Computed values

r²SCAN predicts that monoclinic Ba3Zn2P4 (space group C2/m) has an incompressibility of 49 GPa. r²SCAN gives monoclinic YAl7N8 (space group Cm) an incompressibility of 188 GPa. r2SCAN+rVV10 predicts that cubic LiLa3Se4 (space group Pm-3m) has an incompressibility of 67 GPa. r²SCAN predicts that monoclinic Cs2PaF7 (space group C2/c) has an incompressibility of 35 GPa. r2SCAN+U gives cubic spinel cadmium chromite an incompressibility of 186 GPa. r2SCAN+rVV10 predicts that trigonal RbGeIO6 (space group P312) has an incompressibility of 66 GPa. r²SCAN predicts that cubic Li2CuSb (space group F-43m) has an incompressibility of 57 GPa. r²SCAN gives hexagonal TcRu (space group P-6m2) an incompressibility of 334 GPa. r²SCAN predicts that rhombohedral Pt3Se2 (space group R32) has an incompressibility of 131 GPa. r2SCAN+rVV10 gives HfBeBi (space group Cmcm) an incompressibility of 53 GPa. r²SCAN gives α-strontium cyanamide an incompressibility of 57 GPa. r2SCAN+rVV10 gives AgSbS (space group Pnma) an incompressibility of 50 GPa. r²SCAN gives hexagonal Ba4Nb2O9 (space group P6_3/m) an incompressibility of 81 GPa. r²SCAN gives tetragonal BaAuZn2Ge (space group I4mm) an incompressibility of 64 GPa. r²SCAN gives monoclinic AgHgS (space group C2/m) an incompressibility of 27 GPa. r²SCAN predicts that tetragonal LaAuAl3 (space group I4mm) has an incompressibility of 92 GPa.